ordered Mg₀.₂Zn₀.₈O (Imm2, No. 44); DFT (PBEsol); lattice parameter a 3.229 Å; cell parameter along the b axis 16.10 Å; lattice parameter c 4.538 Å
Ga₂NAs (R3m, No. 160); DFT (PBE); electronic density of states near the Fermi level (within about 0.4 eV) 0.146 states/eV per atom
AlInZn₃O₆ (R3m, No. 160), neutral V_Zn center (site 2 of 3), relative to the pure elements, supercell of 33 atoms; PBEsol+D3(BJ) (remark: doubtful: it includes the strain energy of another functional's geometry); formation energy E_f 6.44 eV
TiGeSi (C2/c, No. 15), (001) surface plane, 10.7 Å thin film; DFT (r2SCAN) (remark: doubtful: it includes the strain energy of another functional's geometry); surface energy σ 1.75 J/m^2
ordered HgSe₀.₄Te₀.₆ (C2, No. 5), (100) surface plane, 15.4 Å thin film; revPBE; EA 4.75 eV
AgAu₂, thin film exposing the (0001) face, ~14 Å thick ({111} of the parent cubic lattice), outermost Au replaced by Pd; DFT (LDA); electronic density of states near the Fermi level (within about 0.2 eV) 0.456 states/eV per atom
WSSe, P_Se center in a sheet, sublattice concentration 1/12; MACE-MPA-0+D3(BJ) (machine-learned potential); energy of substitution 0.87 eV
RhPt2 (P-3m1), under +1.5% of biaxial strain in the (0001) plane ({111} on the underlying cubic axes); DFT (PBE); lattice parameter a 2.819 Å; lattice parameter c 6.695 Å
B₂NAs (Pm, No. 6), Si_B center (site 6 of 6), 16.7% Si-doped; DFT (r2SCAN); electronic density of states near the Fermi level (within about 0.4 eV) 0.135 states/eV per atom
SnZrS₂Se₂ (Pm, No. 6), two-dimensional crystal, 2 layers thick; PBE+D3(BJ); cleavage energy 0.37 J/m^2
Al₆NbHf (C2/m, No. 12); DFT (PBE); closest atom–atom distance 2.724 Å
ordered NbWS₂Te₀.₅Se₁.₅, two-dimensional crystal; DFT (PBEsol); enthalpy of formation -0.78 eV per atom
Lu3ScOs8 (P3m1); PET-OMat-S (machine-learned potential); atomic volume 17.4 Å^3/atom
ZrLu₂Ba (P6̄m2, No. 187), (112̄0) surface plane, 5.2 Å thin film; DFT (PBEsol); WF 2.60 eV
NiO (R-3m), neutral O vacancy, 28-atom cell, O-rich; vdW-DF-cx (remark: doubtful: it includes the strain energy of another functional's geometry); formation energy E_f 2.59 eV
sodium cuprate(III) (C2/m, No. 12), (010) surface plane, 5.5 Å thin film; WC; WF 5.38 eV
ZrTiCS (R3m); PET-MAD-S 1.6 (machine-learned potential); atomic volume 14.1 Å^3/atom
ordered Sc₀.₅Al₀.₅N, thin film exposing the (112̄0) face, ~8 Å thick ({110} of the parent cubic lattice), outermost Al replaced by In; hybrid DFT (HSE06); EA 2.97 eV
ordered Sn₀.₅Ge₀.₅O₂ (Cmmm, No. 65), neutral V_O center (next to 1 Ge and 2 Sn), relative to the pure elements, supercell of 24 atoms; SevenNet-l3i5 (machine-learned potential); formation energy E_f 3.86 eV
RuPtAl2 (Fm-3m), Ga substituting for Al, 12.5% Ga; DFT (r2SCAN); lattice parameter a 6.015 Å; ⟨dNN⟩ (dopant site, 8-fold coordination) 2.610 Å; ΔV_atom/V_atom 0.433 %
ordered Ga₀.₅Al₀.₅P (P3m1, No. 156), (112̄0) surface plane, 9.6 Å thin film; PET-OMat-S (machine-learned potential); surface energy σ 0.74 J/m^2
ilmenite sodium metaniobate, neutral V_Nb center, relative to the pure elements, supercell of 40 atoms; DFT (PBE) (remark: doubtful: it includes the strain energy of another functional's geometry); formation energy E_f 16.92 eV
molybdenum mononitride (P6₃/mmc, No. 194), neutral V_Mo center (site 2 of 2), 32 atoms/cell; DFT (PBE); electronic density of states near the Fermi level (within about 0.4 eV) 0.401 states/eV per atom
AgAu (Pmmn, No. 59), (010) surface plane, 6.1 Å thin film; DFT (PBE); electronic density of states near the Fermi level (within about 0.2 eV) 0.351 states/eV per atom